Computed values

Crystal & Space group & Theory & Result \\
\hline
Sc₂Co₃Cu & No. 166 & r²SCAN + SOC & Sc orbital moment for magnetization along the a axis -0.013 μ_B \\
Fe₂Pd₉Ag & No. 123 & r²SCAN + SOC & Fe orbital moment for magnetization along the c axis 0.066 μ_B; Fe orbital moment for magnetization along the a axis 0.063 μ_B \\
Nb6MnCu & I4/mmm & r²SCAN + SOC & Mn orbital moment for magnetization along the c axis 0.006 μ_B; orbital magnetic moment of manganese with spins along [1 1̄ 0] -0.008 μ_B \\
V2Te3 & R-3c & r²SCAN + SOC & Te orbital moment for magnetization along the c axis 0.025 μ_B; Te orbital moment for magnetization along the a axis 0.023 μ_B \\